[PBEsol] Cd5Be3Se4Te4 (R3m, No. 160) (remark: doubtful: the gap is so narrow that the bands may be inverted): direction-averaged hole mass m_h (harmonic mean) = 0.246 mₑ